Computed values

Within DFT (r2SCAN), tetragonal CuHf [P4/nmm] is found to have an absorption cross section per unit volume of a small sphere in water from 400 to 700 nm of 10 μm²/μm³ and an absorption cross section per unit volume of a small sphere in water from 700 to 1350 nm of 5.7 μm²/μm³.

tetragonal Ga$_{2}$Ti$_{2}$Mg [P4/mbm] was studied in DFT (r2SCAN), where its absorption cross section per unit volume of a small sphere in water from 400 to 700 nm equals 18 μm²/μm³ and its absorption cross section per unit volume of a small sphere in water from 700 to 1350 nm equals 4.6 μm²/μm³.

tetragonal Pt$_{7}$ScGe$_{2}$ [I4/mmm] was studied in DFT (r2SCAN), where its absorption cross section per unit volume of a small sphere in water from 400 to 700 nm equals 11 μm²/μm³ and its absorption cross section per unit volume of a small sphere in water from 700 to 1350 nm equals 4.7 μm²/μm³.

Within DFT (r2SCAN), tetragonal Al$_{3}$Ru$_{4}$Si [P4/mmm] is found to have an absorption cross section per unit volume of a small sphere in water from 400 to 700 nm of 21 μm²/μm³ and an absorption cross section per unit volume of a small sphere in water from 700 to 1350 nm of 7.8 μm²/μm³.

Within DFT (r2SCAN), tetragonal Fe$_{5}$Mn$_{2}$Cr [I4/mmm] is found to have an absorption cross section per unit volume of a small sphere in water from 400 to 700 nm of 14 μm²/μm³ and an absorption cross section per unit volume of a small sphere in water from 700 to 1350 nm of 4.6 μm²/μm³.

monoclinic Bi$_{2}$La$_{4}$AsN$_{2}$ [C2/m] was studied in r2SCAN+rVV10, where its absorption cross section per unit volume of a small sphere in water from 400 to 700 nm equals 7.7 μm²/μm³ and its absorption cross section per unit volume of a small sphere in water from 700 to 1350 nm equals 7.0 μm²/μm³.

monoclinic Ga$_{2}$RhLa$_{8}$ [C2/m] was studied in DFT (r2SCAN), where its absorption cross section per unit volume of a small sphere in water from 400 to 700 nm equals 14 μm²/μm³ and its absorption cross section per unit volume of a small sphere in water from 700 to 1350 nm equals 3.9 μm²/μm³.

rhombohedral AlZnF$_{6}$ [R$\bar{3}$] was studied in DFT (r2SCAN), where its absorption cross section per unit volume of a small sphere in water from 400 to 700 nm equals 7.2 μm²/μm³ and its absorption cross section per unit volume of a small sphere in water from 700 to 1350 nm equals 27 μm²/μm³.

Within DFT (r2SCAN), orthorhombic GaAg$_{5}$Mg$_{6}$ [Cmmm] is found to have an absorption cross section per unit volume of a small sphere in water from 400 to 700 nm of 9.2 μm²/μm³ and an absorption cross section per unit volume of a small sphere in water from 700 to 1350 nm of 2.6 μm²/μm³.

tetragonal SrBa$_{3}$ [P4/mmm] was studied in DFT (r2SCAN), where its absorption cross section per unit volume of a small sphere in water from 400 to 700 nm equals 55 μm²/μm³ and its absorption cross section per unit volume of a small sphere in water from 700 to 1350 nm equals 11 μm²/μm³.

cubic GaZnNiCo [F$\bar{4}$3m] was studied in DFT (r2SCAN), where its absorption cross section per unit volume of a small sphere in water from 400 to 700 nm equals 22 μm²/μm³ and its absorption cross section per unit volume of a small sphere in water from 700 to 1350 nm equals 5.3 μm²/μm³.

hexagonal LaRb$_{2}$F$_{6}$ [P$\bar{6}$2m] was studied in DFT (r2SCAN), where its absorption cross section per unit volume of a small sphere in water from 400 to 700 nm equals 0.38 μm²/μm³ and its absorption cross section per unit volume of a small sphere in water from 700 to 1350 nm equals 2.7 μm²/μm³.

Within DFT (r2SCAN), cubic GaInAuLa [F$\bar{4}$3m] is found to have an absorption cross section per unit volume of a small sphere in water from 400 to 700 nm of 20 μm²/μm³ and an absorption cross section per unit volume of a small sphere in water from 700 to 1350 nm of 3.2 μm²/μm³.

orthorhombic Ga$_{4}$PdNiMg$_{2}$ [Amm2] was studied in DFT (r2SCAN), where its absorption cross section per unit volume of a small sphere in water from 400 to 700 nm equals 15 μm²/μm³ and its absorption cross section per unit volume of a small sphere in water from 700 to 1350 nm equals 4.2 μm²/μm³.

rhombohedral Ti$_{2}$SeS$_{3}$ [R$\bar{3}$m] was studied in r2SCAN+rVV10, where its absorption cross section per unit volume of a small sphere in water from 400 to 700 nm equals 15 μm²/μm³ and its absorption cross section per unit volume of a small sphere in water from 700 to 1350 nm equals 3.2 μm²/μm³.

Within DFT (r2SCAN), tetragonal Sn$_{2}$InCa$_{3}$ [P4/mmm] is found to have an absorption cross section per unit volume of a small sphere in water from 400 to 700 nm of 30 μm²/μm³ and an absorption cross section per unit volume of a small sphere in water from 700 to 1350 nm of 3.9 μm²/μm³.